Compound, Space group, Case, Theory, Remark, Result
amorphous In-Zn oxide (In:Zn = 5:1), -, "H atom (neighbours Zn at 1.77 Å (which has 3 O), Zn at 1.95 Å (3 O), In at 1.97 Å (5 O); nearest O at 2.88 and 2.92 Å) at an O vacancy holding one H (charge +1; as H on metal; the missing O was bonded to 1 In and 2 Zn; nearest metals Zn at 1.8 Å, Zn at 1.9 Å, In at 2.0 Å, In at 3.2 Å and In at 3.7 Å)", HSE06 on r²SCAN geometries, "such values missed their lab check, which had only other elements; a learned potential made the glass", C_Q(²H) -0.041 MHz; EFG asymmetry parameter η 0.50
NH adsorbed on the mixed aluminum/cobalt-terminated (110) face of CoAl already covered with 6.6 Al(CH3) species per square nanometer, -, periodic surface cell of 0.91 square nanometres, RPBE//rev-vdW-DF2, the same calculation in rev-vdW-DF2 missed its lab check on clean surfaces; an adsorbed state may be short-lived, formation energy with NH3(g) and H2(g) as reference states 0.75 eV; shift in adsorption energy vs. the clean surface (positive if weaker) 0.72 eV
0.25 ML O(hcp)/Ru(0001)-(2×2), -, "surface Ru atom (bonded to 9 Ru, and to O of the adsorbate; 1.2 Å below the adsorbate-free surface's top heavy atom) beside intact adsorbed Si(nPr)(OMe)3, adsorption density 0.57 nm⁻²", r²SCAN ΔSCF on r²SCAN+rVV10 geometries, "its lab check passed, but had no case like this", "Ru 3d5/2 BE (vs. EF, one-point calibration to experiment) 279.62 eV; Ru 3d5/2 BE shift from the substrate signal -0.37 eV; initial-state contribution to the Ru 3d5/2 core-level shift relative to the substrate peak -0.31 eV; final-state (screening) contribution to the Ru 3d5/2 binding energy shift from the substrate line -0.06 eV"
clean Ir(111) surface, -, "N atom (in C8H24N4Ta; bonded to 2 C and Ta, and to Ir of the surface; one of 2 alike) of the adsorbed product of the step Ta(NMe2)5 → Ta(NMe2)4* + NMe2*, adsorption density 0.98 nm⁻²", PBEsol ΔSCF on r²SCAN+rVV10 geometries, "its lab check passed, but had no case like this; the product may have lower forms", "N 1s BE (vs. EF, one-point calibration to experiment) 398.45 eV"
a-In-Ga-O (cation ratio In:Ga = 1:2), -, "O atom (bonded to 2 In and 1 Ga; 3.99 Å from the defect) at an O vacancy (charge +2; the missing O was bonded to 2 In and 1 Ga; nearest metals Ga at 2.0 Å, In at 2.1 Å, In at 2.5 Å, In at 3.0 Å and In at 3.2 Å)", DFT-r2SCAN, such values missed their lab check; a learned potential made the glass, ¹⁷O quadrupolar coupling constant C_Q 4.98 MHz; EFG asymmetry parameter η 0.65
clean Al(111) surface, -, "O atom (in C4H10AlO; bonded to C and Al, and to Al of the surface) of the adsorbed product of the step AlMe2(OiPr) → AlMe(OiPr)* + Me*, adsorption density 0.91 nm⁻²", RPBE ΔSCF on r²SCAN+rVV10 geometries, not checked against measurements; the product may have lower forms, "core-level O 1s binding-energy shift (relative to O bonded to C and Al in gaseous AlMe2(OiPr), after adding the adsorbate-free surface's work function) -0.56 eV"
"MoSe2 (2H polytype, P63/mmc) containing 6.7×10²⁰ Br atoms per cm³ on 2.08% of its Se lattice sites", -, "layered bulk, neutral dopants in a periodic supercell, undoped r2SCAN+rVV10 lattice parameters, without SOC", HSE06 on r²SCAN+rVV10 geometries, not checked against measurements; its carriers are neither clearly free nor bound, "doping-induced shift of the lowest sublevel of the split conduction band edge (majority spin) -0.172 eV; fraction of the majority-spin conduction-band-edge spectral weight in the lowest of its split levels 37 %; shift of the second-lowest majority-spin component of the split CBM relative to the undoped CBM -0.014 eV; spectral weight of the second-lowest component of the split conduction band edge, spin majority 52 %"
HfB2, P6/mmm, Bi on B's site, PBEsol on r²SCAN geometries, not checked against measurements; may not be converged with the cell's size, dissolution energy of Bi with elemental bulk Bi and B as reference states 11.36 eV
β-Si3N4(10-10) with surface group densities of 4.5 nm⁻² for NH2 and 4.5 nm⁻² for NH, -, "etch step (*N)2SiF2 + HF(g) + H2O(g) → (*N)SiF3 + *NH + H2O(g) (HF breaking the Si-N back bond, with H2O as the proton's relay; once the site has reacted with 1 HF), lateral cell size: 1.32 nm²", transition-state theory on HSE06-D3(BJ)//r²SCAN+rVV10, r2SCAN+rVV10 missed its lab check on barriers; a lower path may exist, log10(k/s⁻¹) for barrier crossing from the adsorbed state at 25 °C -25.9; log10(k/s⁻¹) for barrier crossing from the adsorbed state at 250 °C -9.3; log10(k/s⁻¹) for barrier crossing from the adsorbed state at 600 °C -0.4
gas-phase proton-transfer reaction SiHI2N(CH3)2 + HI → SiI3N(CH3)2 + H2, -, -, transition-state theory with Eckart tunneling on PW6B95-D3(BJ)//ωB97X-D3(BJ), the same calculation in ωB97M-V missed its lab check on rates, log10 of the high-pressure-limit rate constant (cm³ molecule⁻¹ s⁻¹) at 100 °C -32.9; log10 of the high-pressure-limit rate constant (cm³ molecule⁻¹ s⁻¹) at 200 °C -28.9; log10 of the high-pressure-limit rate constant (cm³ molecule⁻¹ s⁻¹) at 300 °C -26.3; log10 of the high-pressure-limit rate constant (cm³ molecule⁻¹ s⁻¹) at 400 °C -24.4
"MoTe2 (2H polytype, P63/mmc) containing 5.4×10²⁰ Os atoms per cm³ on 4.17% of its Mo lattice sites", -, "bulk layered crystal, periodic neutral dopants, undoped r2SCAN+rVV10 lattice, site symmetry mm2, no SOC", r²SCAN on r²SCAN+rVV10 geometries, not checked against measurements, "EC,K − E_CBM (undoped host) 0.139 eV; doping-induced change in the energy of the K electron valley above the conduction band edge -0.024 eV; valence-band maximum minus the K valence-valley energy, undoped host 0.071 eV; change on doping of the energy by which the K valence valley sits below EV -0.006 eV"
ligand substitution [TiO(H2O)5]²⁺ + C3H6O3 ⇄ [Ti(C3H5O3)(OH)(H2O)3]²⁺ + 2 H2O in aqueous medium, -, "ligand, in any protonation state: L-lactate", ωB97M-V/SMD//B3LYP-D4 with no outer waters, "not checked against measurements, and ωB97M-V/SMD's mean absolute error on binding constants is 9.3 log units", "log K at 25 °C -0.4; standard free energy of reaction (ΔG°_r, 25 °C) 2.2 kJ mol⁻¹"
elementary reaction TiF4* → TiF3* + F* on the Si-terminated (111) surface of C54-phase TiSi2 at a preadsorbed I coverage of 5.9 nm⁻², -, periodic surface cell of 1.36 square nanometres, rev-vdW-DF2, "this method missed its lab check on clean surfaces' barriers; the layer has a lower arrangement that the search missed; the surface itself rearranges; a lower path, on which other bonds change too, may exist; DFT didn't follow the whole path", "activation barrier relative to the adsorbed reactant 1.83 eV; apparent activation barrier, referenced to the gas-phase reactant 1.56 eV; ΔETS relative to the clean surface (gas-phase reference for both) 1.61 eV"
the reactant complex of the gas-phase protolysis In(NH2)2F + NH3 → In(NH2)3 + HF, -, singlet, ωB97M-V//ωB97X-D3(BJ), not checked against measurements, relative enthalpy ΔH at 298 K (isolated reactants taken as zero) -89.4 kJ mol⁻¹
V2AlC, "P63/mmc, hexagonal", "vacancy-mediated platinum diffusion, substituting for Al, as a complex with a vacant Al site", optB86b-vdW on r²SCAN geometries, the same calculation in r2SCAN missed its lab check, activation energy of diffusion at a fixed vacancy concentration 0.93 eV
NbSi2, "P6222, hexagonal", Mn_i diffusion, RPBE on r²SCAN geometries, -, transition-state manganese magnetic moment 0.82 μ_B